| Formula | Space group | System | Method | Remark | Result |
|---|---|---|---|---|---|
| phosphosilicate glass (P/Si molar ratio 0.125, simulated as Si32P4O74) | - | reaction P=O + HCl → P(Cl)-OH of one molecule with one P=O bond, one 1.45 Å P=O double bond selected for low transition-state and low product energies, attacked P with 4 O neighbours, its double-bonded O with 1 P neighbours | r2SCAN+rVV10 | barely checked against measurements; the glass is a bond-switching model; probably about 0.2 eV too low, to judge by coupled cluster on molecules; a higher saddle may lie on the way | reaction barrier measured from the free molecule and the empty glass 0.87 eV; reaction barrier measured from the molecule's most stable state beside the bond 0.05 eV |
| (101) surface of α-cristobalite SiO2 with 4.9 Q³ silanols per nm² | - | reaction O-AlMe(OH)* + H2O → O-Al(OH)2* + CH4 (co-reactant's ligand exchange; following O-H* + AlMe3 → O-AlMe2* + CH4 and then O-AlMe2* + H2O → O-AlMe(OH)* + CH4; the grafted Al is bonded to one O and one OH of the surface), cell area 1.63 nm² | transition-state theory on HSE06-D3(BJ)//r2SCAN+rVV10 with a CCSD(T) cluster correction | r2SCAN+rVV10 missed its lab check on barriers | log10(k_f/s⁻¹) at 400 °C starting from the adsorbed pre-reaction complex 2.1 |
| first-order saddle point on the gas-phase protolysis pathway from SiHCl(CH3)2 + HCl to SiHCl2CH3 + CH4 | - | singlet-state reaction | ωB97X-D3(BJ) | - | magnitude of ν_imag 481 1/cm; Si–H bond length (additional bond between the reactants) 1.80 Å; Mayer bond order (MBO) of the additional Si–H bond linking the reactants 0.17; Σq_Hirshfeld (atoms of reactant 1) 0.23 e |
| bare anatase TiO2(001) surface | - | etch step *TiCl3 + HCl(g) → *TiCl3-Cl + H (on 1 Cl) (HCl splitting its H-Cl bond; once the site has reacted with 3 HCl), 1.28 nm² supercell | r2SCAN+rVV10 | other bonds change too; the product isn't quite the equation's; the surface is metastable, as it has a lower form | zero-point vibrational energy correction to the reaction energy, separated reactants to product 0.06 eV |
| wet-etch step in which aqueous HF2⁻ breaks the Si-O bond of the SiO2 cluster model Si(OH)2F-OSiH3 | - | 1 M etchant, 6 more waters treated explicitly, associative channel | ωB97M-V/C-PCM//B3LYP-D4 | this method missed its lab check; in ωB97M-V/SMD it lies below a neighboring minimum, so is no barrier from that side | relative free energy of the second transition structure (H transfer) at 25 °C, with the sum of the isolated reactants set to zero 28.1 kJ/mol |
| beta-Ga2O3 | C2/m | Si(Ga)–Ca(Ga) complex, charge 0, on the Ga site with 6 O at 1.94 to 2.07 Å and the Ga site with 4 O at 1.84 to 1.87 Å, atom: Ca with 6 O at 2.20 to 2.30 Å, part of the defect | r2SCAN | - | ground-state Bader charge of Ca 1.56 e |
| HfZrO4 | Pc | F on O's site next to Ga on Hf's site, polar orthorhombic phase, Hf and Zr in alternate (001) planes, charge -1, spin 1/2, on the O site with 2 Hf and 1 Zr at a mean 2.11 Å, about C1 symmetry, nucleus: O with 2 Zr at 2.07 to 2.14 Å and 1 Hf at 2.10 Å, 2.77 Å from the atom with the most spin | HSE06 | this charge is never the stable one | p-orbital spin population in the atom's PAW sphere 0.017 electrons |
| pristine Al(111) surface | - | reaction Pt(MeCp)Me3 → Pt(MeCp)Me2* + Me* (dissociative adsorption), 1.10 nm² supercell | r2SCAN+rVV10 | not checked against measurements | pre-reaction adsorption energy, negative when bound -0.95 eV; ΔE_rxn from the separated reactants to the product, at the most favourable site found -1.31 eV |
| monoclinic HfO2 | - | Bi(Hf), charge 0, spin 1/2, about C1 symmetry, nucleus: Bi with 7 O at 2.12 to 2.41 Å, part of the defect and with the most spin | r2SCAN on HSE06 geometries | this charge is never the stable one | spin density integrated over the atom's Voronoi cell 0.225 electrons |
| elementary step chd* → cyclo[CH2CHCHCHCHCH]* + H* on Ru(0001) with coadsorbed Cl at 5.9 per nm² | - | 1.02 nm² cell, chd: 1,3-cyclohexadiene | harmonic transition-state theory on rev-vdW-DF2 | this method missed its lab check on clean surfaces' barriers | log10 k_f(200 °C) in s⁻¹ 12.2; log10 k_f(300 °C) in s⁻¹ 12.3; log10 k_f(400 °C) in s⁻¹ 12.5; 300 °C reverse rate constant per site at unit coverages, log10(k/s⁻¹) 8.2 |
| Cu(CH3NC(CH3)NCH2) adsorbed on Al/Cu-terminated η2-CuAl(001) (axes b < c < a) | - | - | rev-vdW-DF2 | - | shortest copper-copper bond from adsorbate to surface 2.38 Å; shortest interfacial Cu–Al bond, adsorbate Cu to surface Al 2.40 Å; shortest interfacial C–Al bond, adsorbate C to surface Al 2.06 Å; shortest interfacial N–Al bond, adsorbate N to surface Al 2.06 Å; largest C-N bond length inside the adsorbate 1.48 Å; C–C bond length in the adsorbate 1.50 Å |
| the gas-phase ion-pair formation e⁻ + MoO2Cl2(thf) → MoO2Cl2⁻ + THF⁺ + e⁻ | - | thf: tetrahydrofuran | PBE0-D3(BJ)//ωB97X-D3(BJ) | not checked against measurements | 0 K thermochemical limit for the reaction 6.98 eV |
| β-Si3N4(0001) terminated with 6.0 NH2 and 6.0 NH groups per nm² | - | reaction N-H* + VCl4 → N-VCl3* + HCl (first ligand exchange), 1.50 nm² supercell | HSE06-D3(BJ)//r2SCAN+rVV10 | not checked against measurements | pre-reaction adsorption energy, negative when bound -1.16 eV |
| otherwise clean Si0.5Ge0.5(001)-(2×1) strained to the Si lattice constant (−2.0%) | - | reaction SiHCl2* → SiHCl* + Cl* (decomposition of an adsorbed fragment; the group's Cl moves to a surface Si atom that is three or more bonds from its site, and its Si atom bonds to a surface Si atom that is two bonds from its site) at the two atoms of one dimer (Si-SiHCl2 and Si-H), 2.36 nm² supercell | r2SCAN+rVV10 | one random arrangement of the alloy | TS distance between the Cl and Si atoms that become bonded 2.30 Å; transition-state interatomic distance of the Si–Si bond made in the reaction 3.09 Å; TS bond length of the Si–Cl bond that is cleaved 2.52 Å; lower bound on the magnitude of the imaginary frequency at the transition state 180 1/cm |
| ZnO | - | Ir(Zn), charge 0, spin 3/2, about C3v symmetry, nucleus: Ir with 4 O at 2.13 to 2.15 Å, part of the defect and with the most spin | r2SCAN on HSE06 geometries | - | spin density integrated over the atom's Voronoi cell 2.213 electrons |
| SiHI2* → SiHI* + I* on Ru/Si-terminated RuSi(110) (CsCl-type) with 14.4 Si per nm² already adsorbed | - | supercell area of 0.97 nm² | RPBE//rev-vdW-DF2 | - | forward activation barrier from the adsorbed reactant 0.41 eV; difference in gas-referenced transition-state energy between the covered and clean surfaces (covered − clean) 0.81 eV |
| t-phase HfO2 (space group P42/nmc) with 6.25 cation% Sn | - | lattice-matched to the polar phase's (001) plane under 0% biaxial strain, own minimum-energy orientation, cation disorder from a single Hf30Sn2O64 SQS | r2SCAN+rVV10 | the tetragonal cell is distorted, and is tetragonal only on average | cell volume normalized per cation site 33.34 Å3; mean in-plane stress (tensile positive) -1.2 GPa |
| H interstitial near where HfO2 meets the (110) face of GaAs | - | 0.0 Å into the GaAs from interface 2, the lower (110) face of GaAs against HfO2, bonded to 1 H at charge +1, bonded to 1 Hf at charge -1 | HSE06 | one site in one model | total spin magnetisation in charge state -1 0.00 Bohr magnetons; H–Hf bond length, the shortest bond of the H atom, in charge state -1 1.872 Å; IAO atomic charge of H for the defect in charge state -1 -0.27 e |
| a-Ga-Zn-O (cation ratio Ga:Zn = 2:1) | - | O atom (bonded to 1 Ga and 2 Zn at 1.81 to 1.96 Å), defect-free quenched configuration #5 | r2SCAN with semicore states | such values missed their lab check; a learned potential made the glass | ¹⁷O QCC (C_Q) 5.07 MHz |
| Ir(111)-(2×2)-O (θ = 1/4, fcc sites) | - | C atom (in CO; bonded to O, and to O of the surface) of reacted Cr(CO)6 (split into C4CrO4 (on Ir), CO2 (with O from the slab, with no bond to the surface) and CO (on Ir)), 0.98 nm⁻² coverage | RPBE ΔSCF on r2SCAN+rVV10 geometries | its lab check passed, but had no case like this; other products may be lower | C 1s binding energy (referenced to the Fermi level, calibrated to one measured line) 288.71 eV |
| α-Al2O3 | R-3c | Tc on Al's site, charge +2, spin 1, about C1 symmetry, nucleus: Tc with 6 O at 1.85 to 1.99 Å, part of the defect and with the most spin | DD-PBE0 on HSE06 geometries | - | spin density integrated over the atom's Voronoi cell 1.571 electrons |
| 6-layer stack of BN in Ab Bc Ab Bc Ca Ab stacking | - | registry given bottom first, anions in caps | optB86b-vdW | not checked against measurements | cell parameter a (kept at the isolated-layer value) 2.510 Å; dipole potential step (upper vacuum relative to lower vacuum) 431.2 mV; P_2D (out of plane, positive upward) 3.818 pC/m |
| reaction 2 Ni(CH2CHCH2)Cp(g) + 7 Al(CH3)3(g) + 17/2 H2(g) → Ni2Al3(s) + 2 Al(CH2CHCH2)(CH3)2(g) + 2 AlCp(g) + 17 CH4(g) | - | - | ωB97M(2) with measured sublimation enthalpies and rev-vdW-DF2's formation energy of the solid | the same calculation in ωB97M-V missed its lab check | heat of reaction at 298 K (ΔH) -10.02 eV |
| O vacancy decorated with 2 H atoms in the interfacial region of orthorhombic Hf0.5Zr0.5O2(100) on amorphous SiO2 | - | in orthorhombic Hf0.5Zr0.5O2, 1.8 Å from interface 1 | HSE06 | one site in one model; the defect moves or rebonds away from this site; a nearby site is lower; a lower state of another sort isn't counted; not checked against measurements | total energy gain from adding 2 free H atoms, charge state +2 throughout 2.41 eV |